DFT results

Compound; System; Theory; Electron affinity χ [eV]
Bi2OSe2; 2D form; GGA-PBE; 4.28